Simulation summary

amorphous HfO2 with 6.7×10¹⁴ OH/cm², reaction BuSH → SBu* + H* (by S-H scission; BuSH = butanethiol), simulation cell cross-section 1.19 nm²
functional: ωB97M-V//r²SCAN+rVV10
remark: not checked against measurements; one patch of a glass that a learned potential made; the product is barely a minimum
reaction energy to the adsorbed products, relative to the separated reactants: -0.77 eV

beta-silicon nitride [P6_3/m], substitutional titanium on the silicon site complexed with hydrogen at an interstitial site, charge -2, spin 1/2, about Cs symmetry, nucleus: Si with 4 N at 1.63 to 1.76 Å, 3.02 Å from the atom with the most spin, mean of 2 alike
functional: DFT-HSE06
remark: the isotropic part lacks core polarization
²⁹Si principal hyperfine coupling constant (smallest in magnitude): -0.34 MHz
²⁹Si hyperfine parameter A_2 (principal values ordered by magnitude): -1.87 MHz
largest-magnitude principal value of the ²⁹Si hyperfine tensor: -2.75 MHz